First-principles data

At the ωB97M-V/SMD//B3LYP-D4 level, the breaking of the Si-N bond in a cluster model of SiCN, SiF3-NHSi(CH3)3, on reaction with OH⁻ in the aqueous phase (3 further explicit waters, etchant at 1 mol/L, associative path) (remark: this method missed its lab check) shows a fourth transition-state free energy with respect to infinitely separated reactants (silicon–nitrogen bond cleavage, 25 °C) of -27.0 kJ/mol and a ΔG(separated reactants → product complex) at 25 °C of -86.8 kJ/mol.
According to r2SCAN-D4/SMD//B3LYP-D4, H3PO4-assisted hydrolysis of the Si–N bond in the silicon nitride cluster model Si(NH2)3-N(SiH3)2 in aqueous solution (3 further explicit waters, etchant at 1 mol/L, associative path) (remark: this method missed its lab check) has a free energy ΔG at 25 °C of transition state 4 (formation of the Si-O bond) relative to the free reactants of -17.4 kJ/mol, a ΔG of adduct intermediate IM4 with respect to the separate reactants at 25 °C of -54.1 kJ/mol, a ΔG(INT5, adduct) at 25 °C relative to separated reactants of -87.6 kJ/mol, a Gibbs energy of the sixth transition state relative to the separated reactants, H transfer, 25 °C of -54.9 kJ/mol, a Gibbs energy at 25 °C of the sixth reaction intermediate (adduct) minus that of the separated reactants of -54.7 kJ/mol and a Gibbs free energy of TS7 relative to separated reactants (Si–N cleavage, 25 °C) of -27.2 kJ/mol.
According to ωB97M-V/SMD//B3LYP-D4, the aqueous reaction GeF3-OSi(OH)3 + H3PO4 (Ge–O cleavage, Ge silicate cluster model) (3 further explicit waters, etchant at 1 mol/L, associative path) (remark: this method missed its lab check; in ωB97M-V/SMD it lies below a neighboring minimum, so is no barrier from that side) has a G_rel of the 4th TS (H transfer, 25 °C, zero at separated reactants) of -41.2 kJ/mol and a free energy of the fifth transition state (hydrogen transfer) with respect to the isolated reactants at 25 °C of -34.7 kJ/mol.
According to r2SCAN-D4/SMD//B3LYP-D4, the wet-etch step in which H3PO4 in water breaks the Si-O bond of the SiO2 cluster model SiF3-OSiH3 (4 further explicit waters, etchant at 1 mol/L, associative path) (remark: this method missed its lab check) has a G_rel of the 4th TS (H transfer, 25 °C, zero at separated reactants) of 22.3 kJ/mol, a ΔG of adduct intermediate IM4 with respect to the separate reactants at 25 °C of 15.1 kJ/mol, a relative Gibbs energy of transition state 5 (Si–O scission, 25 °C, separated reactants = 0) of 37.1 kJ/mol and a ΔG(separated reactants → product complex) at 25 °C of 22.2 kJ/mol.
At the LC-ωPBE-D3(BJ)/SMD//B3LYP-D4 level, the aqueous cleavage of the Si-P bond of SiH2(OH)-PH2 (a cluster model of phosphorus-doped silicon) by HF with H3O⁺ (3 further explicit waters, etchant at 1 mol/L, its parts already together, associative path) (remark: this method missed its lab check) shows a Gibbs energy of the fourth transition state relative to the separated reactants (Si-P breaks, Si-O breaks and H transfer, 25 °C) of -4.5 kJ/mol and a ΔG(separated reactants → product complex) at 25 °C of -62.3 kJ/mol.
According to r2SCAN-D4/SMD//B3LYP-D4, aqueous cleavage of the Si-P bond in SiF3-PH2 (cluster model of phosphorus-doped silicon) by HF2⁻ (3 further explicit waters, etchant at 1 mol/L, associative path) (remark: this method missed its lab check; in ωB97M-V/SMD it lies below a neighboring minimum, so is no barrier from that side) has a fourth transition-state free energy with respect to infinitely separated reactants (silicon–phosphorus bond cleavage, 25 °C) of -104.9 kJ/mol.